Simulation summary

According to r²SCAN+rVV10, I adsorbed on clean Ge(100)-p(2×2) with tilted dimers, 7.8 atoms/nm² (1.28 nm² slab cell) (remark: a rebuilt layer, which a real surface needn't reach; from a provisional projection) has a mean ICOHP of the intact back bonds to Ge before the modification (surface Ge bonded to 1 I of the added atoms) of -4.90 eV and a mean ICOHP of the intact back bonds to Ge after the modification (surface Ge bonded to 1 I of the added atoms) of -4.95 eV.